When the reaction O-H* + HfCpCl3 → O-HfCl3* + CpH (HfCpCl3 = trichloro(cyclopentadienyl)hafnium) at a full inhibitor layer of acetylacetone (enol) (bound by Hacac + OH* → C5H7O2* + H2O; 3.3 per nm²), less one molecule per cell, on amorphous HfO2 with 6.7×10¹⁴ OH/cm² (1.19 nm² supercell) is calculated with HSE06-D3(BJ)//r2SCAN+rVV10 (remark: not checked against measurements; one patch of a glass that a learned potential made), the ETS relative to the separated reactants is 0.86 eV, the Ea from the adsorbed state is 1.51 eV, the shift of the transition-state energy by the inhibitor, inhibited less uninhibited surface, each at its best site is 2.17 eV, the reaction energy to the adsorbed products, relative to the separated reactants is 0.07 eV and the reaction energy from the separated reactants to the separated products is -1.60 eV.

We ran transition-state theory on rev-vdW-DF2//r2SCAN+rVV10 on the reaction Ta(NtBu)(NMe2)3 → Ta(NtBu)(NMe2)2* + NMe2* (Ta(NtBu)(NMe2)3 = (tert-butylimido)tris(dimethylamido)tantalum) at a full inhibitor layer of butanethiol (bound by BuSH → C4H9S* + ½ H2; 6.1 per nm²) on bare W(110) slab (10 Pa gas pressure, 1.48 nm² cell) (remark: not checked against measurements; from a constrained structure, not a true saddle; the final products' energy is unknown; with estimated vibrations) and found that its log10(net TOF / s⁻¹) at 150 °C, without competing reactions is -109.7, its log10(net TOF / s⁻¹) at 250 °C, without competing reactions is -90.0 and its log10(net TOF / s⁻¹) at 350 °C, without competing reactions is -76.7.

We ran rev-vdW-DF2//r2SCAN+rVV10 on the reaction Ru(EtCp)2 → C14H17Ru* + H* (by C-H scission; Ru(EtCp)2 = bis(ethylcyclopentadienyl)ruthenium) at a full inhibitor layer of imidazole (bound by imidazole → C3H3N2* + ½ H2; 4.4 per nm²) on bare Ru(0001) slab (1.57 nm² supercell) (remark: not checked against measurements; the inhibitors move aside, over an unknown barrier) and found that its reaction energy to the adsorbed products, relative to the separated reactants is 1.04 eV.

When the reaction [C4H9O3P]H* + MoO2Cl2 → [C4H9O3P]MoOCl2(OH)* at a full inhibitor layer of butylphosphonic acid (bound by BuPO3H2 → PC4H10O3* + ½ H2; 5.4 per nm²), less one molecule per cell, on bare Co(0001) (1.47 nm² cell, gas at 10 Pa) is calculated with transition-state theory on r2SCAN+rVV10 (remark: not checked against measurements; from a constrained structure, not a true saddle; the product can fall back, so it assumes a further step that takes 1 s; the top may be a constrained point on the way into the layer; with estimated vibrations), the log10(net TOF / s⁻¹) at 250 °C, without competing reactions is -1.2, the log10(net TOF / s⁻¹) at 400 °C, without competing reactions is -2.7 and the log10(net TOF / s⁻¹) at 550 °C, without competing reactions is -4.6.

When H2 adsorbed on TiN(111), with a full layer of O in the places of the next N, and H on one O in three, carrying the product of O-H* + Ru(EtCp)(NC4H4) → O-Ru(EtCp)* + pyrrole (0.93 nm² supercell) is calculated with r2SCAN+rVV10 (remark: the precursor's own reaction is doubtful), the shortest distance from the molecule's H to the surface's O is 2.49 Å and the Bader charge of the adsorbate is 0.00 e.

We ran r2SCAN+rVV10 on the reaction Mo(PhEt)2 → Mo(PhEt)* + PhEt (Mo(PhEt)2 = bis(ethylbenzene)molybdenum) on a-SiO2 with 4.1 F/nm² (1.45 nm² supercell) (remark: not checked against measurements; a structure isn't fully relaxed; one patch of a glass that a learned potential made; the slab has a lower form) and found that its reaction energy from the separated reactants to the separated products is 3.04 eV and its reaction energy from the separated reactants to the separated products, with the surface annealed is 2.50 eV.

We ran r2SCAN+rVV10 on dicarbonyl(cyclopentadienyl)(ethyl)ruthenium adsorbed on a full inhibitor layer of aniline (bound by aniline → C6H6N* + ½ H2; 5.4 per nm²) on bare Cu(111) slab (1.48 nm² supercell) and found that its shortest H···H distance between the molecule and an inhibitor is 2.13 Å, its precursor Ru height above the top non-hydrogen atom of the undisturbed layer is 4.0 Å and its Bader charge of the adsorbate is -0.01 e.

When the reaction N-H* + Ir(acac)3 → N-Ir(acac)2* + Hacac (Ir(acac)3 = tris(acetylacetonato)iridium) on a-Si3N4 with an areal density of 4.3 per nm² for NH2 and 4.3 per nm² for NH (10 Pa gas pressure, 2.33 nm² cell) is calculated with transition-state theory on ωB97M-V//r2SCAN+rVV10 (remark: r2SCAN+rVV10 missed its lab check on sticking probabilities; its edge-sharing tetrahedra may be unusually reactive; one patch of a glass that a learned potential made; the slab has a lower form), the activation energy of the reaction from the adsorbed state, from the local Arrhenius slope at 250 °C is 1.73 eV, the log10 of the first-order rate constant for reaction of the adsorbed species, in s⁻¹, at 250 °C is -4.6, the log10 of the reverse rate constant in s⁻¹ at 250 °C is 4.8 and the log10 of the reaction probability at 250 °C is -13.5.

We ran transition-state theory on HSE06-D3(BJ)//r2SCAN+rVV10 on the reaction Si-H* + MoCl5 → Si-Cl* + MoHCl4 on silicon (100)-(2×1) surface in which every dimer carries one OH group and one hydrogen atom (OH always on the same side of the row) (10 Pa gas pressure, 1.18 nm² cell) (remark: r2SCAN+rVV10 missed its lab check on sticking probabilities; a lower path may exist; a lower, reacted state exists; includes a surface proton's move; with estimated vibrations) and found that its log10 of the first-order rate constant for reaction of the adsorbed species, in s⁻¹, at 250 °C is 2.5.

We ran transition-state theory on rev-vdW-DF2//r2SCAN+rVV10 on the reaction O-H* + MoCl5 → O-MoCl4* + HCl at a full inhibitor layer of (dimethylamino)trimethylsilane (bound by SiMe3(NMe2) + H* → SiC3H9* + C2H7N; 3.3 per nm²), less one molecule per cell, on Si0.5Ge0.5(100) terminated with OH on the Si atom and H on the Ge atom of every dimer, on alternate sides of the row (10 Pa gas pressure, 1.22 nm² cell) (remark: not checked against measurements; an electron may have moved between the precursor and the surface; one random arrangement of the alloy; with estimated vibrations) and found that its log10(net TOF / s⁻¹) at 250 °C, without competing reactions is -0.4, its log10(net TOF / s⁻¹) at 400 °C, without competing reactions is -0.5 and its log10(net TOF / s⁻¹) at 550 °C, without competing reactions is -0.6.